Relaxed structures from a DFT study of the As vacancy at the As core of the Frank partial of vacancy type in GaAs (F-43m)

They can include metastable forms and reference structures, such as a clean host or a free molecule. Learned potentials proposed many of the starting structures, and made any amorphous part.

The defect in the dipole's cell (As307Ga308, charge -3), relaxed in r2SCAN:
615
Lattice="21.3215 -21.2769 -1.8854 20.0624 21.2769 1.9412 0 0 16.0337" pbc="T T T"
Ga 10.282 -3.598 -0.105
Ga 14.813 -7.348 0.048
Ga 7.86 -6.612 0.033
As 21.723 -5.31 0.047
As 14.844 -4.91 0.037
Ga 17.199 -4.323 0.025
As 7.915 -4.145 0.016
Ga 3.358 -2.948 0.026
As 24.113 -2.105 0.042
As 17.261 -1.911 0.022
Ga 19.567 -1.166 0.034
Ga 26.372 -1.212 0.038
As 3.502 -0.466 0.03
As 19.097 -18.341 0.094
Ga 21.486 -17.579 0.099
As 21.578 -15.116 0.088
Ga 23.941 -14.341 0.096
Ga 16.946 -14.097 0.078
As 23.969 -11.875 0.081
As 17.006 -11.634 0.065
Ga 26.293 -11.046 0.09
Ga 19.357 -10.949 0.068
Ga 12.427 -10.377 0.066
As 26.294 -8.579 0.074
As 19.391 -8.5 0.054
As 12.447 -7.921 0.064
Ga 21.716 -7.757 0.06
Ga 28.524 -7.567 0.083
As 33.079 -7.486 0.088
Ga 35.272 -6.286 0.09
As 28.5 -5.165 0.067
Ga 24.023 -4.541 0.054
Ga 30.558 -3.865 0.075
As 35.281 -3.745 0.075
Ga 37.634 -2.858 0.071
Ga 29.549 -1.681 0.05
As 37.706 -0.356 0.055
As 13.639 -1.454 1.937
As 15.931 -8.256 2.043
As 8.973 -7.524 2.042
Ga 11.323 -6.902 2.034
As 18.304 -5.178 2.036
As 11.341 -4.409 2.007
Ga 20.618 -4.449 2.044
Ga 13.714 -3.895 1.993
As 4.529 -3.809 2.026
Ga 6.926 -3.096 2.029
As 20.693 -2.013 2.035
Ga 22.997 -1.243 2.044
Ga 16.064 -1.029 1.964
As 7.218 -0.576 2.017
As 34.067 -0.297 2.049
Ga 4.826 0.338 2.006
Ga 31.879 1.007 2.037
As 22.989 1.185 2.034
Ga 25.292 1.967 2.035
Ga 18.402 2.09 2.031
As 4.927 2.831 2
As 32.151 3.493 2.025
Ga 7.318 3.642 2.021
Ga 34.537 4.044 2.027
As 25.289 4.375 2.023
As 18.515 4.512 2.028
Ga 27.634 4.946 2.022
Ga 13.869 5.033 2.047
Ga 20.798 5.294 2.028
As 7.319 6.19 1.999
As 34.646 6.532 2.011
Ga 9.518 7.435 2.034
As 27.714 7.38 2.01
As 13.983 7.48 2.031
As 20.826 7.734 2.01
Ga 30.093 7.886 2.01
Ga 16.222 8.481 2.015
Ga 23.135 8.483 2.01
As 9.552 9.948 1.993
As 30.12 10.344 1.997
As 23.175 10.927 1.994
As 16.268 10.952 1.998
Ga 11.687 11.277 1.995
Ga 25.513 11.617 1.992
Ga 18.568 11.825 1.994
As 25.559 14.064 1.975
As 18.621 14.294 1.978
Ga 20.96 15.094 1.978
As 21.044 17.558 1.964
As 22.668 -18.403 2.109
Ga 17.932 -17.488 2.098
As 25.119 -15.143 2.107
As 18.059 -15.009 2.084
Ga 20.425 -14.279 2.092
Ga 27.481 -14.301 2.137
As 20.485 -11.815 2.076
As 27.485 -11.791 2.101
As 13.546 -11.318 2.059
Ga 22.827 -11.048 2.087
Ga 15.902 -10.706 2.061
Ga 29.704 -10.62 2.103
As 22.852 -8.587 2.069
As 29.766 -8.145 2.079
Ga 25.165 -7.766 2.078
Ga 18.28 -7.613 2.051
Ga 31.898 -6.787 2.083
As 25.16 -5.31 2.062
Ga 27.411 -4.359 2.071
As 31.896 -4.267 2.071
Ga 34.057 -2.937 2.069
As 27.733 -1.929 2.057
Ga 38.95 0.455 2.054
As 16.104 1.353 2.051
As 11.953 3.539 2.125
As 19.966 20.874 3.947
Ga 12.436 -10.362 4.044
As 12.453 -7.905 4.009
Ga 14.813 -7.318 4.023
Ga 7.9 -6.552 4.044
As 14.836 -4.873 3.983
Ga 17.193 -4.288 4.026
As 7.994 -4.063 4.041
Ga 3.356 -2.944 4.018
As 17.222 -1.874 3.992
Ga 29.552 -1.688 4.029
Ga 19.541 -1.161 4.017
As 3.505 -0.463 3.986
Ga 1.164 0.401 3.991
As 30.539 0.514 4.045
Ga 35.359 0.522 4.044
As 26.4 1.167 4.049
As 19.534 1.268 4.035
Ga 21.835 2.022 4.024
As 8.547 2.858 4.026
As 35.611 3.057 4.036
Ga 3.742 3.658 4.01
As 28.73 4.135 4.043
As 21.905 4.457 4.034
Ga 31.117 4.498 4.04
Ga 17.302 5.222 4.022
Ga 24.208 5.204 4.045
As 31.204 6.957 4.018
Ga 33.57 7.499 4.017
As 24.26 7.637 4.013
As 17.377 7.686 4.013
Ga 12.792 8.118 4.037
Ga 26.599 8.299 3.994
Ga 19.669 8.538 4.011
As 12.863 10.612 4.005
As 26.642 10.736 3.989
As 19.722 11.001 3.997
Ga 29.016 11.289 3.996
Ga 15.086 11.711 3.999
Ga 22.048 11.789 3.994
As 15.137 14.213 3.981
As 22.118 14.253 3.981
Ga 24.474 14.992 3.981
Ga 17.448 15.108 3.978
As 17.497 17.586 3.962
Ga 19.865 18.395 3.962
As 19.099 -18.342 4.106
Ga 21.488 -17.582 4.115
As 21.583 -15.119 4.101
Ga 23.949 -14.346 4.117
Ga 16.941 -14.101 4.082
As 23.979 -11.878 4.094
As 17.003 -11.637 4.063
Ga 26.306 -11.048 4.112
Ga 19.353 -10.949 4.074
As 26.303 -8.581 4.085
As 19.39 -8.499 4.055
Ga 21.714 -7.754 4.067
Ga 28.541 -7.585 4.092
As 33.074 -7.454 4.091
Ga 35.271 -6.27 4.09
As 21.72 -5.308 4.051
As 28.51 -5.178 4.071
Ga 24.02 -4.54 4.062
Ga 30.565 -3.871 4.075
As 35.281 -3.735 4.073
Ga 10.373 -3.423 4.096
Ga 37.635 -2.852 4.076
As 24.111 -2.104 4.051
Ga 26.371 -1.214 4.06
As 37.707 -0.352 4.058
Ga 13.062 -0.161 4.093
Ga 8.376 0.286 4.118
Ga 14.683 1.847 4.07
Ga 10.784 4.27 4.1
As 15.041 4.307 4.051
As 10.664 6.803 4.066
As 10.576 -0.941 4.71
Ga 28.616 1.843 4.798
As 12.086 3.334 5.908
As 15.925 -8.266 6.02
Ga 18.274 -7.62 6.05
As 8.978 -7.54 6.044
Ga 11.358 -7.037 6.029
As 18.296 -5.187 6.028
As 11.426 -4.605 5.99
Ga 20.61 -4.455 6.047
Ga 13.772 -4.001 6.011
As 4.484 -3.832 6.026
Ga 6.853 -3.122 6.017
As 20.666 -2.021 6.029
As 13.894 -1.579 5.997
Ga 22.975 -1.251 6.044
As 6.952 -0.608 5.979
Ga 4.683 0.357 6.011
Ga 31.938 0.885 6.046
As 22.938 1.176 6.027
Ga 25.215 1.927 6.034
Ga 18.401 2.101 6.046
As 4.935 2.838 6.019
As 32.148 3.429 6.032
Ga 7.361 3.648 6.029
Ga 34.521 4.034 6.037
As 25.335 4.357 6.03
As 18.482 4.523 6.044
Ga 27.663 5.078 6.026
Ga 20.776 5.294 6.031
As 7.362 6.199 6.031
As 34.643 6.524 6.024
As 13.974 7.484 6.044
As 27.704 7.477 6.015
As 20.83 7.737 6.014
Ga 30.099 7.908 6.015
Ga 16.21 8.471 6.007
Ga 23.143 8.497 6.011
As 9.547 10.011 5.998
As 30.131 10.363 6.001
As 16.269 10.949 6.001
As 23.189 10.943 5.999
Ga 11.679 11.321 5.997
Ga 25.535 11.627 5.997
Ga 18.566 11.824 5.995
As 25.595 14.089 5.985
As 18.622 14.295 5.982
Ga 20.96 15.095 5.979
As 21.045 17.56 5.964
As 22.678 -18.404 6.125
Ga 17.929 -17.487 6.105
As 25.137 -15.146 6.128
As 18.057 -15.008 6.089
Ga 20.421 -14.278 6.097
As 20.485 -11.814 6.08
As 27.504 -11.799 6.12
As 13.534 -11.296 6.062
Ga 22.826 -11.046 6.091
Ga 15.897 -10.712 6.054
Ga 29.728 -10.624 6.14
As 22.854 -8.585 6.072
As 29.771 -8.146 6.104
Ga 25.167 -7.762 6.083
Ga 31.897 -6.78 6.1
As 25.165 -5.308 6.065
Ga 27.421 -4.366 6.072
As 31.894 -4.258 6.084
Ga 34.071 -2.95 6.08
As 27.758 -1.935 6.058
Ga 16.236 -1.053 6.08
As 34.127 -0.327 6.059
Ga 38.959 0.453 6.063
As 16.095 1.339 6.072
Ga 13.846 5.018 6.058
Ga 9.563 7.513 6.094
Ga 27.512 -14.319 6.159
As 10.395 -1.137 7.246
Ga 28.616 1.845 7.27
Ga 10.289 -3.571 7.886
Ga 8.262 0.174 7.916
Ga 14.825 -7.395 8.028
Ga 7.866 -6.605 8.043
As 14.866 -4.974 7.998
Ga 17.213 -4.352 8.048
As 7.923 -4.137 8.014
Ga 3.357 -2.951 8.034
As 24.118 -2.105 8.044
Ga 26.378 -1.214 8.045
Ga 12.756 -0.765 7.999
As 3.502 -0.47 8.037
Ga 1.164 0.401 8.03
As 30.534 0.518 8.044
As 19.59 1.249 8.019
As 26.404 1.168 8.027
Ga 21.876 2.02 8.041
As 8.561 2.661 8.004
As 35.609 3.054 8.043
Ga 3.759 3.653 8.025
As 28.731 4.14 8.012
As 21.909 4.455 8.029
Ga 31.119 4.499 8.019
Ga 24.21 5.205 8.013
As 10.837 6.791 7.991
As 31.203 6.959 8.017
Ga 33.565 7.514 8.019
As 24.256 7.636 8.018
As 17.405 7.766 8.023
Ga 12.767 8.248 8.018
Ga 26.595 8.294 8.033
Ga 19.697 8.572 8.014
As 12.888 10.703 7.998
As 26.635 10.729 8.011
As 19.733 11.024 8.002
Ga 29.006 11.279 8.001
Ga 15.107 11.758 7.998
Ga 22.055 11.796 8
As 15.148 14.249 7.984
As 22.112 14.252 7.985
Ga 24.462 14.978 7.981
Ga 17.46 15.127 7.983
As 17.507 17.602 7.968
Ga 19.878 18.405 7.968
As 19.993 20.882 7.953
As 19.094 -18.34 8.114
Ga 21.483 -17.58 8.119
As 21.576 -15.116 8.106
Ga 23.94 -14.34 8.114
Ga 16.942 -14.097 8.087
As 23.974 -11.873 8.099
As 17.003 -11.634 8.063
Ga 26.302 -11.041 8.109
Ga 19.353 -10.95 8.077
Ga 12.424 -10.377 8.073
As 26.298 -8.575 8.092
As 19.389 -8.501 8.056
As 12.446 -7.921 8.061
Ga 21.715 -7.756 8.07
Ga 28.535 -7.576 8.103
As 33.08 -7.454 8.106
Ga 35.276 -6.268 8.105
As 21.724 -5.311 8.051
As 28.505 -5.172 8.085
Ga 24.024 -4.54 8.064
Ga 30.563 -3.872 8.091
As 35.283 -3.733 8.092
Ga 37.637 -2.851 8.086
As 17.296 -1.943 8.069
Ga 29.553 -1.686 8.069
Ga 19.594 -1.179 8.06
As 37.708 -0.352 8.071
Ga 35.358 0.52 8.07
Ga 15.044 2.113 8.148
Ga 11.048 3.34 8.077
As 15.077 4.509 8.092
Ga 17.348 5.331 8.052
As 12.731 1.513 8.811
As 15.937 -8.291 10.042
Ga 11.307 -6.95 10.04
As 18.323 -5.213 10.049
As 11.327 -4.471 10.008
Ga 13.755 -4.188 10.019
As 4.497 -3.839 10.039
Ga 6.887 -3.173 10.035
As 20.731 -2.031 10.046
As 13.76 -1.813 9.991
Ga 16.118 -1.106 10.037
As 7.15 -0.682 10.011
Ga 4.806 0.321 10.021
As 23.021 1.18 10.038
As 16.29 1.286 10.042
Ga 25.316 1.967 10.044
Ga 18.546 2.087 10.038
As 4.99 2.813 10.019
As 32.149 3.492 10.041
Ga 7.434 3.59 10.024
Ga 34.534 4.043 10.043
As 25.298 4.375 10.035
As 18.521 4.516 10.031
Ga 27.64 4.946 10.035
Ga 13.774 5.212 10.036
Ga 20.805 5.301 10.033
As 7.438 6.148 10.021
As 34.644 6.531 10.026
Ga 9.706 7.415 10.046
As 27.714 7.38 10.023
As 13.995 7.637 10.031
As 20.828 7.742 10.023
Ga 30.093 7.886 10.022
Ga 16.24 8.54 10.022
Ga 23.139 8.487 10.022
As 9.594 9.955 10.014
As 30.118 10.343 10.007
As 23.178 10.931 10.008
As 16.284 11.001 10.009
Ga 11.683 11.321 10.009
Ga 25.517 11.621 10.006
Ga 18.582 11.848 10.005
As 25.563 14.068 9.989
As 18.629 14.312 9.99
Ga 20.966 15.102 9.989
As 21.046 17.564 9.976
As 22.679 -18.406 10.12
Ga 17.927 -17.484 10.114
As 25.137 -15.148 10.109
As 18.052 -15.004 10.099
Ga 20.418 -14.276 10.104
Ga 27.512 -14.321 10.099
As 20.48 -11.812 10.089
As 27.504 -11.801 10.106
As 13.541 -11.323 10.069
Ga 22.822 -11.044 10.097
Ga 15.904 -10.73 10.068
Ga 29.731 -10.631 10.111
As 22.849 -8.584 10.082
As 29.771 -8.153 10.107
Ga 25.162 -7.76 10.091
As 8.955 -7.553 10.054
Ga 18.285 -7.642 10.064
Ga 31.9 -6.79 10.112
As 25.158 -5.305 10.076
Ga 20.632 -4.465 10.058
Ga 27.412 -4.36 10.085
As 31.895 -4.268 10.097
Ga 34.057 -2.938 10.091
As 27.734 -1.929 10.07
Ga 23.027 -1.248 10.057
As 34.065 -0.298 10.068
Ga 38.95 0.455 10.073
Ga 31.876 1.006 10.054
As 11.357 4.676 10.074
As 12.778 1.441 11.297
Ga 15.073 2.114 11.946
Ga 11.065 3.151 11.937
As 12.449 -7.935 12.026
As 14.88 -5.018 12.026
Ga 17.217 -4.355 12.045
Ga 3.349 -2.955 12.038
As 17.3 -1.943 12.009
Ga 19.602 -1.183 12.032
Ga 12.719 -0.859 11.994
As 3.496 -0.474 12.006
Ga 1.16 0.399 12.011
As 19.622 1.246 12.044
Ga 21.9 2.019 12.039
Ga 3.762 3.651 12.004
As 15.091 4.508 11.98
As 21.918 4.454 12.037
Ga 17.369 5.33 12.016
As 31.2 6.954 12.033
Ga 33.565 7.495 12.031
As 24.257 7.633 12.026
As 17.407 7.766 12.026
Ga 12.771 8.255 12.04
Ga 26.595 8.29 12.008
Ga 19.699 8.572 12.029
As 12.887 10.707 12.026
As 26.631 10.723 12.004
As 19.731 11.024 12.013
Ga 29.005 11.267 12.009
Ga 15.108 11.76 12.014
Ga 22.053 11.793 12.011
As 15.148 14.247 11.999
As 22.109 14.25 11.996
Ga 24.46 14.97 11.996
Ga 17.459 15.126 11.994
As 17.503 17.598 11.979
Ga 19.87 18.4 11.977
As 19.969 20.877 11.962
As 19.097 -18.341 12.119
Ga 21.487 -17.582 12.121
As 21.58 -15.117 12.108
Ga 23.946 -14.345 12.109
Ga 16.938 -14.099 12.102
As 23.975 -11.877 12.101
As 16.998 -11.634 12.088
Ga 19.35 -10.955 12.092
Ga 26.302 -11.046 12.103
Ga 12.428 -10.383 12.059
As 26.299 -8.579 12.095
As 19.388 -8.507 12.078
Ga 21.713 -7.759 12.085
Ga 28.537 -7.582 12.109
As 33.075 -7.46 12.128
Ga 14.833 -7.428 12.056
Ga 7.851 -6.633 12.063
Ga 35.273 -6.274 12.117
As 21.723 -5.313 12.073
As 28.505 -5.176 12.091
Ga 24.022 -4.541 12.081
As 7.902 -4.169 12.058
Ga 30.561 -3.872 12.098
As 35.281 -3.737 12.096
Ga 10.276 -3.647 12.123
Ga 37.636 -2.854 12.096
As 24.121 -2.106 12.074
Ga 29.55 -1.687 12.051
Ga 26.378 -1.212 12.078
As 37.707 -0.353 12.077
Ga 8.234 0.125 12.117
As 30.536 0.515 12.064
Ga 35.357 0.522 12.063
As 26.396 1.168 12.073
As 8.565 2.611 12.053
As 35.607 3.058 12.053
As 28.727 4.132 12.061
Ga 31.114 4.496 12.057
Ga 24.216 5.203 12.055
As 10.849 6.789 12.108
As 10.352 -1.23 12.74
Ga 28.612 1.842 12.823
As 13.931 -1.717 13.918
As 11.418 -4.67 14.036
Ga 13.782 -4.115 14.011
As 4.468 -3.846 14.049
Ga 16.249 -1.065 14.007
Ga 4.67 0.35 14.03
As 16.17 1.334 13.992
Ga 18.465 2.094 14.018
As 4.949 2.831 14.013
Ga 7.383 3.638 14.029
As 25.33 4.355 14.049
As 18.505 4.523 14.025
Ga 27.658 5.074 14.044
Ga 20.793 5.292 14.034
As 7.366 6.189 14.005
As 34.64 6.525 14.041
Ga 9.57 7.493 14
As 13.984 7.518 14.023
As 27.696 7.471 14.033
As 20.832 7.735 14.032
Ga 30.092 7.898 14.032
Ga 16.23 8.493 14.041
Ga 23.141 8.484 14.031
As 9.549 9.995 14.033
As 30.121 10.349 14.019
As 23.173 10.925 14.018
As 16.272 10.964 14.018
Ga 11.681 11.312 14.031
Ga 25.515 11.592 14.016
Ga 18.571 11.831 14.017
As 25.553 14.042 14.004
As 18.62 14.299 14
Ga 20.958 15.093 13.998
As 21.039 17.557 13.982
As 22.672 -18.405 14.13
Ga 17.931 -17.485 14.121
As 25.119 -15.144 14.124
As 18.057 -15.005 14.108
Ga 20.423 -14.278 14.112
Ga 27.481 -14.304 14.12
As 20.484 -11.814 14.099
As 27.483 -11.792 14.119
As 13.532 -11.299 14.084
Ga 22.825 -11.048 14.103
Ga 15.898 -10.72 14.095
Ga 29.702 -10.619 14.142
As 22.851 -8.587 14.091
As 15.927 -8.277 14.086
As 29.766 -8.143 14.125
Ga 25.164 -7.765 14.098
As 8.965 -7.565 14.068
Ga 18.276 -7.633 14.079
Ga 11.352 -7.087 14.058
Ga 31.895 -6.78 14.127
As 25.162 -5.309 14.086
As 18.305 -5.202 14.065
Ga 20.616 -4.461 14.074
Ga 27.415 -4.36 14.091
As 31.893 -4.258 14.107
Ga 6.838 -3.158 14.059
Ga 34.07 -2.95 14.1
As 20.681 -2.028 14.063
As 27.754 -1.93 14.082
Ga 22.986 -1.253 14.07
As 6.928 -0.636 14.065
As 34.126 -0.326 14.078
Ga 38.957 0.453 14.081
Ga 31.936 0.887 14.064
As 22.938 1.174 14.07
Ga 25.214 1.925 14.067
As 32.145 3.43 14.051
Ga 34.519 4.035 14.055
Ga 13.988 5.069 14.056
As 12.025 3.524 14.197
As 10.385 -1.199 15.257
Ga 28.613 1.846 15.296
Ga 12.771 -0.634 15.729
Ga 8.332 0.248 15.934
As 12.684 1.762 15.877
Ga 1.161 0.398 16.049
Ga 15.068 2.116 16.02
As 8.543 2.829 16.05
Ga 3.749 3.657 16.015
As 28.728 4.143 16.032
As 21.897 4.453 16.048
Ga 31.117 4.499 16.039
Ga 24.2 5.197 16.033
As 10.671 6.787 16.046
As 31.201 6.958 16.037
Ga 33.563 7.512 16.04
As 24.25 7.627 16.04
As 17.422 7.771 16.043
Ga 12.807 8.108 16.049
Ga 19.709 8.578 16.036
As 12.866 10.603 16.026
As 26.625 10.714 16.032
As 19.733 11.026 16.023
Ga 28.997 11.26 16.024
Ga 15.089 11.71 16.023
Ga 22.053 11.792 16.021
As 15.138 14.214 16.007
As 22.102 14.247 16.006
Ga 24.451 14.965 16.002
Ga 17.451 15.109 16.005
As 17.501 17.589 15.989
Ga 19.874 18.397 15.988
As 19.99 20.877 15.972
As 30.534 0.521 16.063
Ga 35.359 0.522 16.087
As 26.401 1.17 16.058
As 19.538 1.261 16.06
Ga 21.837 2.019 16.074
As 35.611 3.056 16.059
As 15.184 4.508 16.081
Ga 17.424 5.342 16.052
Ga 26.589 8.282 16.054
Ga 10.745 4.267 16.178
